| Crystal | System | Method | Remark | Result |
|---|---|---|---|---|
| indium zinc oxide (amorphous, 2 In per 1 Zn) | O atom (bonded to 4 In; 3.32 Å from the defect) at an O vacancy (charge 0; the missing O was bonded to 3 In; nearest metals In at 1.6 Å, In at 2.0 Å, In at 2.1 Å, Zn at 3.6 Å and Zn at 3.6 Å) | r2SCAN | such values missed their lab check; a learned potential made the glass | ¹⁷O quadrupolar coupling constant C_Q 2.15 MHz; ηQ 0.73 |
| a-In–Ga–Zn–O with cation ratio In:Ga:Zn = 1:4:1 | O atom (bonded to 1 In, 1 Ga and 1 Zn; 3.13 Å from the defect) at an O vacancy holding two H (charge +2; as one H on metal and a hydroxyl; the missing O was bonded to 3 Ga; nearest metals Ga at 1.5 Å, Zn at 2.9 Å, Ga at 3.0 Å, Ga at 3.0 Å and Ga at 3.0 Å) | HSE06 on r2SCAN geometries | such values missed their lab check; a learned potential made the glass; includes a lasting rearrangement of the glass | ¹⁷O quadrupolar coupling constant C_Q 5.41 MHz |
| indium gallium oxide (amorphous, 1 In per 5 Ga) | O atom (bonded to 1 In and 2 Ga; 3.53 Å from the defect) at interstitial H (charge -1; as a hydroxyl; nearest metals Ga at 2.2 Å, In at 2.6 Å, Ga at 2.8 Å, Ga at 2.8 Å and Ga at 3.1 Å) | r2SCAN | such values missed their lab check; a learned potential made the glass; metals trap two of the electrons, and in HSE06 such forms are almost never as stable as charge +1; includes a lasting rearrangement of the glass; the sign means little, as η is near 1 | ¹⁷O quadrupolar coupling constant C_Q -2.46 MHz; ηQ 0.95 |
| a-In–Ga–Zn–O with cation ratio In:Ga:Zn = 3:2:1 | O atom (bonded to 1 In and 2 Ga; to 3 In and 1 Ga without the defect; 3.45 Å from the defect) at an O vacancy holding two H (charge 0; as two H on metals; the missing O was bonded to 2 In and 2 Ga; nearest metals Ga at 1.6 Å, Ga at 1.9 Å, In at 2.9 Å, In at 3.4 Å and In at 3.5 Å) | r2SCAN | such values missed their lab check; a learned potential made the glass; includes a lasting rearrangement of the glass | ¹⁷O quadrupolar coupling constant C_Q 4.15 MHz; ηQ 0.74 |
| indium gallium oxide (amorphous, 2 In per 1 Ga) | O atom (bonded to 2 In and 1 Ga; to 3 In and 1 Ga without the defect; 2.10 Å from the defect) at an O vacancy (charge +2; the missing O was bonded to 3 In and 1 Ga; nearest metals Ga at 1.8 Å, In at 2.1 Å, In at 2.1 Å, In at 2.6 Å and Ga at 3.8 Å) | LAK on r2SCAN geometries | such values missed their lab check; a learned potential made the glass; includes a lasting rearrangement of the glass | ¹⁷O quadrupolar coupling constant C_Q 5.18 MHz |
| gallium zinc oxide (amorphous, 1 Ga per 2 Zn) | O atom (bonded to 1 Ga and 2 Zn; to 1 Ga and 3 Zn without the defect; 3.20 Å from the defect) at an O vacancy holding one H (charge +1; as H on metal; the missing O was bonded to 4 Zn; nearest metals Zn at 1.7 Å, Zn at 1.9 Å, Zn at 2.1 Å, Zn at 2.4 Å and Zn at 3.4 Å) | r2SCAN | such values missed their lab check; a learned potential made the glass | ¹⁷O quadrupolar coupling constant C_Q 4.80 MHz; ηQ 0.32 |
| gallium zinc oxide (amorphous, 1 Ga per 1 Zn) | O atom (bonded to 2 Ga and 1 Zn; 3.90 Å from the defect) at interstitial H (charge -1; as H on metal; nearest metals Zn at 1.7 Å, Zn at 1.7 Å, Zn at 2.8 Å, Zn at 3.1 Å and Ga at 3.2 Å) | r2SCAN | such values missed their lab check; a learned potential made the glass; usually not the lowest form at this charge | ¹⁷O quadrupolar coupling constant C_Q 3.95 MHz; ηQ 0.55 |
| indium gallium oxide (amorphous, 1 In per 1 Ga) | O atom (bonded to 2 In and 1 Ga; 2.53 Å from the defect) at interstitial H (charge -1; as H on metal; nearest metals In at 1.7 Å, Ga at 2.7 Å, In at 2.8 Å, Ga at 2.8 Å and Ga at 3.4 Å) | HSE06 on r2SCAN geometries | such values missed their lab check; a learned potential made the glass; usually not the lowest form at this charge | ¹⁷O quadrupolar coupling constant C_Q 5.47 MHz |
| amorphous In-Ga oxide (In:Ga = 1:2) | O atom (bonded to 2 In and 2 Ga; 2.91 Å from the defect) at an O vacancy (charge +2; the missing O was bonded to 3 Ga; nearest metals Ga at 2.2 Å, Ga at 2.6 Å, Ga at 2.6 Å, Ga at 3.1 Å and Ga at 3.2 Å) | r2SCAN | such values missed their lab check; a learned potential made the glass; includes a lasting rearrangement of the glass | ¹⁷O quadrupolar coupling constant C_Q -1.54 MHz; ηQ 0.84 |
| a-In–Ga–Zn–O with cation ratio In:Ga:Zn = 2:1:3 | O atom (bonded to 2 In and 2 Zn; to 3 In and 1 Zn without the defect; 3.87 Å from the defect) at an O vacancy (charge +2; the missing O was bonded to 1 In and 3 Zn; nearest metals Zn at 1.9 Å, Zn at 2.1 Å, In at 2.5 Å, Zn at 2.6 Å and Zn at 3.1 Å) | LAK on r2SCAN geometries | such values missed their lab check; a learned potential made the glass | ¹⁷O quadrupolar coupling constant C_Q 2.65 MHz |
| a-In–Ga–Zn–O with cation ratio In:Ga:Zn = 2:3:1 | O atom (bonded to 2 In and 1 Ga; 2.63 Å from the defect) at an O vacancy with one H 3.4 Å away (charge -1; as H on metal; the missing O was bonded to 2 In, 1 Ga and 1 Zn; the metals nearest to the vacant site are In at 1.5 Å, In at 1.8 Å, In at 2.6 Å, In at 2.8 Å and Ga at 3.4 Å) | HSE06 on r2SCAN geometries | such values missed their lab check; a learned potential made the glass; metals trap two of the electrons, and in HSE06 such forms are almost never as stable as charge +1 | ¹⁷O quadrupolar coupling constant C_Q 4.28 MHz |
| indium zinc oxide (amorphous, 1 In per 2 Zn) | O atom (bonded to 4 Zn; 3.37 Å from the defect) at interstitial H (charge -1; as H on metal; nearest metals Zn at 1.7 Å, Zn at 1.7 Å, Zn at 2.6 Å, Zn at 2.7 Å and Zn at 2.9 Å) | LAK on r2SCAN geometries | such values missed their lab check; a learned potential made the glass; usually not the lowest form at this charge; includes a lasting rearrangement of the glass | ¹⁷O quadrupolar coupling constant C_Q -2.95 MHz |
| gallium zinc oxide (amorphous, 5 Ga per 1 Zn) | O atom (bonded to 3 Ga at 1.80 to 2.05 Å), undefected host, quenched structure no. 8 | r2SCAN with semicore states | such values missed their lab check; a learned potential made the glass | ¹⁷O quadrupolar coupling constant C_Q -4.28 MHz |
| amorphous In-Zn oxide (In:Zn = 5:1) | O atom (bonded to 4 In at 2.15 to 2.25 Å), defect-free, quenched sample 6 | LAK on r2SCAN geometries | such values missed their lab check; a learned potential made the glass | ¹⁷O quadrupolar coupling constant C_Q -1.56 MHz |
| amorphous In-Ga-Zn oxide (In:Ga:Zn = 1:2:1) | O atom (bonded to 1 In, 1 Ga and 1 Zn; 4.00 Å from the defect) at interstitial H (charge +1; as a hydroxyl; nearest metals Zn at 2.2 Å, Zn at 2.6 Å, Ga at 2.7 Å, Ga at 2.8 Å and In at 2.9 Å) | r2SCAN | such values missed their lab check; a learned potential made the glass | ¹⁷O quadrupolar coupling constant C_Q 3.18 MHz; ηQ 0.29 |
| a-In–Ga–Zn–O with cation ratio In:Ga:Zn = 1:1:4 | O atom (bonded to 1 Ga and 2 Zn; 2.89 Å from the defect) at an O vacancy holding two H (charge +2; as one H on metal and a hydroxyl; the missing O was bonded to 1 In, 1 Ga and 2 Zn; nearest metals Ga at 1.9 Å, Zn at 2.0 Å, In at 2.6 Å, Ga at 3.3 Å and Zn at 3.5 Å) | HSE06 on r2SCAN geometries | such values missed their lab check; a learned potential made the glass; the structure isn't a minimum in HSE06 | ¹⁷O quadrupolar coupling constant C_Q 5.93 MHz |